Calculated properties

According to HSE06, Li$_{3}$In$_{3}$Mo$_{2}$O$_{12}$ (R3) has a calculated direct band gap of 3.66 eV.
At the r2SCAN level, WGaAl4 (P6322) shows a fraction of incident solar radiation absorbed by a flat surface of 45 %, a −Re(ε)/Im(ε) at a wavelength of 633 nm of 0.00, a R at 633 nm of 54 % and a daylight transmittance at a film thickness of 10 nm of 12 %.
At the r2SCAN level, CaBe$_{2}$Ge$_{2}$ (I4/mmm) shows a net magnetization of 0.00 μ_B/atom.
At the r²SCAN+rVV10 level, CoTeSeCl$_{2}$ (Cm) shows a formation energy per atom of -0.53 eV atom⁻¹.
Measurements on MgSe (zinc blende, F-43m) find a band gap of 4.05 eV (300 K). According to HSE06, wurtzite MgSe (P63mc) has a calculated direct band gap of 3.64 eV.
At the r²SCAN+rVV10 level, Mg$_{6}$Al$_{6}$Ge$_{4}$S$_{19}$ (Pm) shows a calculated E$_{g}$ of 2.11 eV.
According to optB86b-vdW, PdSc2RuTe2 (P-4m2) has a calculated E$_{g}$ of 0.24 eV.
At the r2SCAN level, ScZrON (P4/mmm) shows a density of 5.95 g/cm^3, a decomposition energy ΔE$_{d}$ (compound minus competing phases) of 157 meV atom⁻¹, an atomisation energy per atom of 6.83 eV atom⁻¹ and a density of states at the Fermi level of 0.40 per eV per atom.
According to r2SCAN, MgZn3Ti2O8 (C2/m) has a density of 4.93 g/cm^3, a decomposition energy ΔE$_{d}$ (compound minus competing phases) of 4 meV atom⁻¹ and an atomisation energy per atom of 5.30 eV atom⁻¹.
At the r2SCAN level, ordered Zr$_{0.5}$Ti$_{0.5}$C (R$\bar{3}$m) shows a cell volume per atom of 11.6 Å³/atom.
At the r²SCAN+rVV10 level, YNb$_{2}$Si$_{2}$C (P4/mmm) shows a net magnetization of 0.00 μ_B/atom.
Experiment gives BiOCl (P4/nmm) a band gap of 3.21 eV (undoped). According to HSE06, tetragonal BiOCl has a calculated E$_{g}$ of 3.58 eV.
According to r2SCAN, LuSiB$_{3}$O$_{8}$ (Pna2$_{1}$) has a formation energy per atom of -2.96 eV atom⁻¹.
According to r²SCAN+rVV10, Tl$_{17}$O$_{7}$Br$_{3}$ (P6$_{3}$/mmc) has a formation energy per atom of -0.72 eV atom⁻¹.
According to r2SCAN, scheelite-type CaMoO$_{4}$ (I4$_{1}$/a) has an ε$_{∞}$ of 3.75, a lowest optical phonon frequency of 113 cm⁻¹, a maximum zone-center phonon frequency with LO-TO splitting of 916 cm⁻¹ and a spectral width with ε′ < 0 between 770 and 1250 cm⁻¹ of 102 cm⁻¹.
At the PBE level, Pa$_{2}$Ga (I4/mcm) shows a formation energy per atom of -0.17 eV atom⁻¹.
According to r2SCAN, LiRhF$_{4}$ (Cmmm) (temperature: 300) has a lattice thermal conductivity along the most conductive direction at 300 K (BTE, r2SCAN) of 23.77 W/mK, a κ$_{lat}$ along the lowest-conductivity axis (T = 300 K, r²SCAN) of 2.17 W/mK, a lattice thermal conductivity anisotropy κ$_{max}$/κ$_{min}$ at 300 K (r2SCAN) of 11.0, an isotropic average of the lattice thermal conductivity tensor at 300 K without isotopic disorder (phonon Boltzmann equation, r2SCAN meta-GGA) of 11.49 W/mK, a mean relative phonon linewidth at 300 K (r2SCAN) of 3.3 % and an off-diagonal fraction κ$_{OD}$/κ$_{L}$ at 300 K (BTE, r2SCAN) of 2 %.
At the r2SCAN level, ScNbS$_{4}$ (P2) shows a calculated E$_{g}$ of 1.14 eV.
At the r2SCAN level, RbIr2P2 (I4/mmm) shows a phonon-limited electrical resistivity at 300 K in the lowest-resistivity direction of 15.64 μΩ-cm, a resistivity anisotropy ρ$_{max}$/ρ$_{min}$ of 10.72, a ρ$_{ph}$(77 K) from Ziman's formula with r2SCAN of 3.11 μΩ-cm, a temperature coefficient of the phonon-limited resistivity at 300 K in r2SCAN of 0.385 % per K, an electron transport lifetime τ$_{tr}$ at 300 K (Drude model, r2SCAN) of 18.2 fs and a r2SCAN plasma frequency of 3.47 eV.
At the r²SCAN, from the optical spectrum level, ordered CaIn$_{1.5}$Al$_{0.5}$ (P3m1) shows an intraband plasma frequency of 2.13 eV.
According to r²SCAN+rVV10, NaSn2N3 (Cmc21) has an electron effective mass m* of 0.19 m_0.
According to r²SCAN+rVV10, RbCaBi (P4/nmm) (remark: without LO-TO splitting) has a highest optical phonon frequency at Γ of 193 cm⁻¹.
At the HSE06 level, Cu2ScInO4 (R-3m) shows a calculated E$_{g}$ of 2.14 eV.
According to r2SCAN, Cs$_{3}$GaS$_{3}$ (C2/m) has a density of 3.77 g/cm^3, a decomposition energy ΔE$_{d}$ (compound minus competing phases) of -38 meV atom⁻¹ and an atomisation energy per atom of 3.30 eV atom⁻¹.